Calculated properties

(0001) face of beta-Si3N4 carrying 6.0 NH2 sites and 6.0 NH sites per nm², band of the twist of NH2 bonded to Hf and Si (one mode per cell) at the reacting site after the step N-H* + Hf(NMe2)4 → N-Hf(NMe2)3* + HNMe2, slab model with a cell area of 1.5 nm²
functional: DFT (PBEsol)
remark: such values missed their lab check in r2SCAN+rVV10; the product may have lower forms
harmonic wavenumber: 918 cm-1

α-cristobalite SiO2(101) with 4.9 single silanols per nm², gain peak (mostly the N-C stretch of CH2 bonded to C and N) in the infrared difference spectrum (after less before, reacting groups only, field normal to the surface, 20 cm-1 line width) of the step O-H* + Hf(NEtMe)4 → O-Hf(NEtMe)3* + HNEtMe, 1.6 nm² cell
functional: r2SCAN+rVV10
remark: such values missed their lab check in r2SCAN+rVV10; the product may have lower forms
harmonic wavenumber: 1172 cm-1

Si (silicon), C–In defect pair (C_i–In_Si), charge -1, Cs symmetry, local vibrational mode: the 2nd highest of 3
functional: DFT (r2SCAN)
harmonic wavenumber: 814 cm-1
harmonic wavenumber (64-site cell, one k-point): 825 cm-1
harmonic wavenumber (¹³C in place of ¹²C at the defect's C): 792 cm-1
harmonic wavenumber (³⁰Si in place of ²⁸Si at a Si 1.76 Å from the defect's C): 809 cm-1

monoclinic hafnia, vacancy–Si defect pair (V_O–Si_Hf), charge +2, at a 3-fold site of O and a 4-fold site of O, C1 symmetry, local vibrational mode: the 2nd highest of 2
functional: HSE06 at r2SCAN's lattice
remark: its lab check passed, but had no case like this; may lie within the host's longitudinal optical band
harmonic wavenumber: 852 cm-1